First-principles data

Calculations on the reaction O-H* + Hf(NMe2)4 → O-Hf(NMe2)3* + HNMe2 (Hf(NMe2)4 = tetrakis(dimethylamido)hafnium) at a full inhibitor layer of (dimethylamino)trimethylsilane (bound by SiMe3(NMe2) + H* → SiC3H9* + C2H7N; 0.7 per nm²) on methylated amorphous SiO2 (a model of SiOCH), with 2.8 Si-CH3 and 1.4 OH per nm² (1.45 nm² cell, gas at 10 Pa) with transition-state theory on r2SCAN+rVV10 (remark: not checked against measurements; from a constrained structure, not a true saddle; one patch of a glass that a learned potential made; the slab may have a lower form; the top may be a constrained point on the way into the layer; with estimated vibrations) yield a log10(r_net / s⁻¹) per site at 150 °C, competing reactions neglected of -3.6, a log10(r_net / s⁻¹) per site at 250 °C, competing reactions neglected of -3.9 and a log10(r_net / s⁻¹) per site at 350 °C, competing reactions neglected of -4.1.
Calculations on the reaction [C5H7O2]* + TiCl4 → Cl* + [C5H7O2]TiCl3 at a full inhibitor layer of acetylacetone (enol) (bound by Hacac + NH2* → C5H7O2* + NH3; 3.4 per nm²), less one molecule per cell, on amorphous Si3N4 with 4.3 NH2 and 4.3 NH per nm² (1.16 nm² cell, gas at 10 Pa) with transition-state theory on rev-vdW-DF2//r2SCAN+rVV10 (remark: not checked against measurements; its edge-sharing tetrahedra may be unusually reactive; one patch of a glass that a learned potential made; the slab has a lower form; with estimated vibrations) yield a log10(r_net / s⁻¹) per site at 150 °C, competing reactions neglected of -21.5, a log10(r_net / s⁻¹) per site at 250 °C, competing reactions neglected of -17.7 and a log10(r_net / s⁻¹) per site at 350 °C, competing reactions neglected of -15.0.
With transition-state theory on rev-vdW-DF2//r2SCAN+rVV10, we obtain for the reaction Mo(CO)6 → Mo(CO)5* + CO* at a full inhibitor layer of N,N-dimethylaniline (bound by PhNMe2 → C8H10N* + ½ H2; 2.0 per nm²) on clean W(110) (1.48 nm² cell, gas at 10 Pa) (remark: not checked against measurements; with estimated vibrations) a log10(r_net / s⁻¹) per site at 150 °C, competing reactions neglected of -4.1, a log10(r_net / s⁻¹) per site at 250 °C, competing reactions neglected of -3.9 and a log10(r_net / s⁻¹) per site at 350 °C, competing reactions neglected of -3.6.
With transition-state theory on rev-vdW-DF2//r2SCAN+rVV10, we obtain for the reaction BuNH2 → C4H10N* + H* (by C-H scission; BuNH2 = butylamine) on clean Ru(0001) (1.01 nm² cell, gas at 10 Pa) (remark: this method missed its lab check on sticking probabilities; assumes that the H is carried off) a log10(r_net / s⁻¹) per site at 150 °C, competing reactions neglected of 4.5, a log10(r_net / s⁻¹) per site at 250 °C, competing reactions neglected of 4.4, a log10(r_net / s⁻¹) per site at 350 °C, competing reactions neglected of 4.4 and a log10(r_net / s⁻¹) per site at 450 °C, competing reactions neglected of 4.4.
With transition-state theory on r2SCAN+rVV10, we obtain for the reaction O-H* + Hf(MeCp)2Me(OMe) → O-Hf(MeCp)2(OMe)* + CH4 (Hf(MeCp)2Me(OMe) = methoxo(methyl)bis(methylcyclopentadienyl)hafnium) on amorphous Al2O3 with 7.2×10¹⁴ OH/cm² (2.22 nm² cell, gas at 10 Pa) (remark: this method missed its lab check on sticking probabilities; includes a rearrangement of the surface; one patch of a glass that a learned potential made; the slab has a lower form) a log10(r_net / s⁻¹) per site at 150 °C, competing reactions neglected of 3.5, a log10(r_net / s⁻¹) per site at 250 °C, competing reactions neglected of 1.8, a log10(r_net / s⁻¹) per site at 350 °C, competing reactions neglected of 0.6 and a log10(r_net / s⁻¹) per site at 450 °C, competing reactions neglected of -0.2.